First-principles data

- Mg14GaSn (space group P-6m2), neutral Mg vacancy (next to 1 Ga, 10 Mg and 1 Sn), 32-atom cell, from the pure elements: PBEsol formation energy 0.75 eV
- Sr2SbSnP (010) (space group No. 11), t_film = 13.2 Å: r2SCAN+SOC ionization potential 3.88 eV